Computed values

r2SCAN+SOC predicts that a (001)-oriented surface of BaPdZn2 (space group Cmcm) (11.3 Å film) has a work function of 3.46 eV.